a bilayer of H-WSTe (Te-W-S from the bottom) on WSe2 with its upper layer shifted 5/12 of the cell's long diagonal from AbA AbA stacking (sites lettered from the bottom, anions in capitals, strained to a common lattice, AbA BcB is at 1/3) was studied in r²SCAN+rVV10 (remark: not checked against measurements), where its energy relative to AbA BcB stacking equals 6.27 meV per unit cell, its interlayer spacing d (between the facing atomic planes) equals 3.569 Å and its electrostatic potential offset between vacuum plateaus (top minus bottom) equals -1403.5 mV.

Within r²SCAN, Sn at the coincidence interface of Al(111) with Al2-terminated α-Al2O3(0001) (one solute atom per 0.83 nm², matched at 3:1 surface cells, rotated by 30°, Al2O3 strained by 2.8% and 2.8%) (remark: this method missed its lab check; an idealized interface, with no sites tried inside the Al2O3; the interface's composition is only metastable; the fracture surfaces are metastable; the host has moments that may be an artifact; the conductor would break within itself first) is found to have a change in Griffith work of interfacial separation per solute atom (Rice-Wang, negative if embrittling), solute on the Al2O3 fracture surface of -1.26 eV and a W_sep(segregated) − W_sep(clean) per unit area, solute on the Al2O3 fracture surface of -0.24 J/m2.

The reaction O-H* + MoO2Cl2 → O-MoO2Cl* + HCl at a full inhibitor layer of trimethoxy(propyl)silane (bound by Si(nPr)(OMe)3 + H* → SiC5H13O2* + CH4O; 2.3 per nm²) on hydroxylated monoclinic ZrO2(-111) with 4.5 bridging OH nm⁻² (1.33 nm² cell) was studied in HSE06-D3(BJ)//r²SCAN+rVV10 (remark: not checked against measurements; other bonds change too), where its ΔE, separated reactants → adsorbed products equals 0.46 eV and its reaction energy including product desorption, relative to the separated reactants equals -0.34 eV.

Within r²SCAN+rVV10, a rearranged form of fluorinated β-Ga2O3(010), with terminal F and bridging F, after replacing 1.5 O per nm² by 2 F each (1.37 nm² cell) (remark: from a provisional projection) is found to have an arithmetic mean of the F-Ga ICOHP over added F atoms bonded to 2 Ga of -4.62 eV and a mean ICOBI per F–Ga bond, added F with 2 Ga neighbours of 0.39.

the silyl-transfer reaction IrH(CO)4 + SiH4 → Ir(SiH3)(CO)4 + H2 in the gas phase was studied in PW6B95-D3(BJ)//ωB97X-D3(BJ) (remark: not checked against measurements), where its H(products) − H(reactants) at 298 K equals -24.5 kJ/mol.

The reaction C4H12NSi* + NH3 → C4H14N2Si + H* at a full inhibitor layer of bis(dimethylamino)dimethylsilane (bound by SiMe2(NMe2)2 + H* → SiC4H12N* + C2H7N; 2.1 per nm²) on a-SiO2 (4.1 OH/nm²) (1.45 nm² cell, gas at 10 Pa) was studied in transition-state theory on r²SCAN+rVV10 (remark: this method missed its lab check on layers' densities and losses; one patch of a glass that a learned potential made; the slab has a lower form), where its log10 of the rate coefficient for desorption of the gaseous product in s⁻¹ at 250 °C equals 9.4 and its log10 of the reactive sticking coefficient at 250 °C equals -13.1.

cyclo[CH2CH2CH2CH2CH] adsorbed on RuSi(110) (CsCl structure) with mixed Ru/Si termination was studied in rev-vdW-DF2, where its shortest interfacial C–Si bond, adsorbate C to surface Si equals 1.95 Å and its longest intra-adsorbate C-C bond length equals 1.55 Å.

Within r²SCAN+SOC, hexagonal Zr5Pb3Sn [No. 193] (r2SCAN structure) is found to have a ρλ along the a axis at constant λ of 34.3 ×10⁻¹⁶ Ω m², a (ρ₀λ)_c, constant mean free path of 16.5 ×10⁻¹⁶ Ω m² and a ρλ (constant λ, from direction-averaged σ) of 25.2 ×10⁻¹⁶ Ω m².

Within HSE06-D3(BJ)//r²SCAN+rVV10, the reaction SiH2* → SiH* + H* (decomposition of an adsorbed fragment; the group's H moves to a surface Si atom that is two bonds from its site) bridging the two atoms of one dimer (Si and Si) on otherwise clean Si(001)-2×1 in which one P atom sits in the nearest like top site that has no bond to the site (2.36 nm² cell) (remark: r2SCAN+rVV10 missed its lab check on barriers) is found to have an activation energy of 0.88 eV and an energy barrier of the reverse step of 0.94 eV.

Within r²SCAN, an ordered alloy with Pb substituting for 1 of 16 Si atoms in Si [No. 227] (neutral Si15Pb cell of symmetry F-43m, in tension along [111], other stresses relaxed) is found to have a transverse strain along [1-10] at 1% tensile strain of -0.2 %, a transverse strain along [1-10] at 2.5% tensile strain of -0.4 %, a transverse strain along [1-10] at 5% tensile strain of -0.8 %, a transverse strain along [1-10] at 7.5% tensile strain of -1.1 %, a transverse strain along [1-10] at 10% tensile strain of -1.3 % and a transverse strain along [1-10] at 12.5% tensile strain of -1.5 %.

Within HSE06 ΔSCF on HSE06+D3(BJ) geometries, an O atom (bonded to 4 Hf at 2.11 to 2.43 Å; 3.1 Å into the amorphous HfO2 from the interface) in a stack of non-crystalline HfO2 on top of a single WS2 monolayer (remark: atoms' shifts narrowly missed their lab check; one small model of the interface) is found to have an oxygen 1s binding energy minus its average over the interior of the amorphous HfO2 layer of 0.04 eV.

A C atom (bonded to H and 2 C, and to 3 W of the surface) of intact adsorbed Ru(EtCp)2 on adsorbate-free W(110) (coverage 0.88 per nm²) was studied in RPBE ΔSCF on r²SCAN+rVV10 geometries (remark: its lab check passed, but had no case like this; partly dissociated, with a bond stretched by over 18%), where its BE(C 1s) relative to the Fermi edge with single-line experimental calibration equals 284.72 eV.

Within LDA, tetragonal (P42/nmc) Hf0.5Zr0.5O2 with Ga on 12.5% of the cation sites and Ta on 12.5% of the cation sites (stress-free, one quasi-random Hf12Zr12Ga4Ta4O64 cell) (remark: not checked against measurements) is found to have a shortest edge length of the pseudo-cubic unit cell of 4.981 Å, an intermediate pseudocubic lattice constant of 4.985 Å and a longest pseudocubic lattice constant of 5.149 Å.

Within rev-vdW-DF2, the reaction CH2C* → CHC* + H* on Si-terminated tetragonal WSi2(112) is found to have a C-H separation at the saddle point for the dissociating bond of 1.44 Å, a magnitude of the TS imaginary frequency with the slab atoms held fixed of 633 1/cm, a net Bader charge of the adsorbate at the transition state of -2.26 e and a change in forward activation energy on including zero-point energy of -0.15 eV.

the scandium–barium neutral-atom pair in isolation (lowest electronic state found, classical scattering by the repulsive part of the potential, by centre-of-mass energy) was studied in scalar-relativistic r²SCAN (remark: not checked against measurements), where its momentum-transport cross section for collisions at 100 eV equals 4.88 Å², its momentum-transport cross section for collisions at 300 eV equals 2.93 Å², its momentum-transport cross section for collisions at 1000 eV equals 1.48 Å² and its momentum-transport cross section for collisions at 3000 eV equals 0.754 Å².

the reactant complex of the gas-phase abstraction In(CH3)3 + H → In(CH2)(CH3)2 + H2 (doublet) was studied in ωB97M-V//ωB97X-D3(BJ) (remark: not checked against measurements), where its ΔH_298 with respect to the isolated reactants equals -50.7 kJ/mol.

Within HSE06 on r²SCAN geometries, an O atom (neighbours Ga at 1.92 Å (which has 3 O), Zn at 1.95 Å (4 O), Zn at 2.09 Å (4 O), Zn at 2.11 Å (4 O); 2.79 Å from the defect) at an O vacancy (charge +1; the missing O was bonded to 1 In, 2 Ga and 1 Zn; nearest metals Ga at 1.7 Å, Zn at 2.2 Å, In at 2.6 Å, Ga at 2.8 Å and Ga at 3.1 Å) in amorphous In-Ga-Zn oxide (In:Ga:Zn = 1:3:6) (remark: a learned potential made the glass; this form is never the stable one in HSE06) is found to have a s-orbital spin population in the atom's PAW sphere of 0.010 electrons and an α minus β p-electron population in the atom's PAW sphere of 0.054 electrons.

The hafnium–vacancy complex (Hf_Al–V_Al) in AlN (in its lowest form at each charge) was studied in HSE (remark: not checked against measurements), where its formation energy change ΔE_form at the VBM for defect charge -2 and a -1.5% hydrostatic change in cell volume equals 197 meV, its formation energy change ΔE_form at the VBM for defect charge -2 and a +1.5% hydrostatic change in cell volume equals -207 meV, its ΔE_form (-2% biaxial strain, (001) plane, q = -2, E_F at VBM) equals 1202 meV, its ΔE_form (+2% biaxial strain, (001) plane, q = -2, E_F at VBM) equals -1292 meV, its strain-induced shift in formation energy for the lowest-energy defect orientation, uniaxial stress along [100], -1% strain, q = -2, E_F = E_VBM equals 214 meV and its strain-induced shift in formation energy for the lowest-energy defect orientation, uniaxial stress along [100], +1% strain, q = -2, E_F = E_VBM equals -255 meV.

Within optB86b-vdW, a parallel bilayer of WS2 sliding from AbA BcB to AbA CaC stacking (at -4% biaxial strain, sites lettered from the bottom, anions in capitals) (remark: not checked against measurements; sensitive to the choice of valence shells) is found to have an interlayer binding energy of 25.60 meV/Å², an energy barrier for interlayer sliding of 12.20 meV per unit cell, a sliding energy barrier per unit area of 1.523 meV/Å² and a peak shear stress between the layers of 438 MPa.

the gas-phase release of a singly charged fluorine cation from AlFI⁺ to form AlI was studied in ωB97M-V//ωB97X-D3(BJ) (remark: not checked against measurements), where its 0 K dissociation energy equals 14.26 eV.

A phosphorus atom occupying a selenium lattice site in alpha-GeSe [No. 62] (with the pure elements as reservoirs) was studied in HSE (remark: not checked against measurements), where its defect formation energy E^f for a mid-gap Fermi level equals 0.85 eV, its favoured charge state with the Fermi energy at the middle of the band gap equals -1 e and its defect formation energy at the valence band maximum (q = -1) equals 1.53 eV.

cleavage of the BCl2(AsH3)–Cl bond in gas-phase BCl3(AsH3) was studied in ωB97M-V//ωB97X-D3(BJ) (remark: not checked against measurements), where its bond dissociation energy D_0 equals 4.71 eV.

The gallium–vacancy complex (Ga_Al–V_O) in α-Al2O3 (charge +2, atom: O with 1 Ga at 1.89 Å and 3 Al at 1.90 to 2.00 Å, 1.9 Å from the defect) was studied in r²SCAN, where its net Bader charge on O in the ground state equals -1.56 e and its defect-induced change in the Bader charge on oxygen equals 0.12 e.

the gas-phase dissociative ionization e⁻ + YBr2(NH2) → YBr2 + NH2⁺ + 2 e⁻ was studied in B2GP-PLYP-D3(BJ)//ωB97X-D3(BJ) (remark: not checked against measurements), where its 0 K thermochemical threshold energy equals 15.33 eV.

Within rev-vdW-DF2, an adsorbate layer of CH3C on NbSi2(10-12) with Si termination (1.53 nm² cell) (remark: the surface itself rearranges; lies above a mixture of thinner and denser layers in rev-vdW-DF2) is found to have a Φ at 5.2 adsorbates per nm² of 3.99 eV, an average Bader charge per adsorbate at a coverage of 5.2 nm⁻² of -1.64 e, a Φ at 9.1 adsorbates per nm² of 3.62 eV and an average Bader charge per adsorbate at a coverage of 9.1 nm⁻² of -1.53 e.

Within RPBE//rev-vdW-DF2, breakdown of CCHCC already adsorbed on iridium (211) into CHC* and C2* (remark: not checked against measurements) is found to have a reaction energy with each species adsorbed separately of -0.86 eV.

Within GGA-PBEsol, a single W adatom on the Ta(110) surface whose outermost layer is one-quarter Co (remark: not checked against measurements; the adatom is metastable, as it's lower once it enters or rearranges the surface; it may sink or react before it hops; the added element's arrangement is assumed) is found to have an E_d (hopping, easiest direction) of 2.209 eV and an E_exch, barrier for swapping with a top-layer atom of 0.093 eV.

Within DD-RSH-CAM, a sulfur atom occupying an oxygen lattice site in rhombohedral YOF (remark: the carriers may be the host's own; a charge may not be stable; the host's gap may be too wide) is found to have a (−3/−2) thermodynamic transition level above the valence band edge of 7.72 eV, a (−3/−2) thermodynamic transition level below the conduction band edge of 0.80 eV, a (−4/−3) thermodynamic transition level above the valence band edge of 7.96 eV and a (−4/−3) thermodynamic transition level below the conduction band edge of 0.57 eV.

Within r²SCAN, N at the coincidence boundary between Ru (0001) and WC-prototype TaN (0001) terminated by Ta (one solute atom per 1.01 nm², matched at 16:13 surface cells, rotated by 13.9°, TaN strained by 2.2% and 2.2%) (remark: this method missed its lab check; an idealized interface, with no sites tried inside the TaN; the host has moments that may be an artifact; the conductor would break within itself first) is found to have a change in Griffith work of interfacial separation per solute atom (Rice-Wang, negative if embrittling), solute on the TaN fracture surface of -1.69 eV and a W_sep(segregated) − W_sep(clean) per unit area, solute on the TaN fracture surface of -0.27 J/m2.

Within PBE0-D3(BJ)//ωB97X-D3(BJ), the gas-phase dissociative ionization e⁻ + Al(CH2SiMe3)Cl2 → Al(CH2SiMe3)Cl + Cl⁺ + 2 e⁻ (remark: not checked against measurements) is found to have a 0 K thermochemical threshold energy of 17.95 eV.

A gallium atom occupying a germanium lattice site in argutite (GeO2) (charge -1, no free-carrier scattering, 1e20 defects/cm³, averaged over directions) was studied in PBEsol (partly with r²SCAN force constants) + T-matrix and Boltzmann transport (remark: the same calculation in r2SCAN missed its lab check on dopants that give free carriers; the defect's scattering is probably a little low), where its lattice thermal conductivity at 300 K with defect scattering from force-constant changes only equals 43.0 W m⁻¹ K⁻¹.

Within LAK on r²SCAN geometries, an O atom (bonded to 1 In and 3 Zn; 3.71 Å from the defect) at interstitial H (charge +1; as a hydroxyl; nearest metals Zn at 2.4 Å, Zn at 2.5 Å, Zn at 2.6 Å, In at 2.8 Å and In at 3.6 Å) in In-Ga-Zn oxide (amorphous, 4:2:3 metal atomic ratio) (remark: such values missed their lab check; a learned potential made the glass; includes a lasting rearrangement of the glass) is found to have an oxygen-17 quadrupolar coupling C_Q of 2.26 MHz.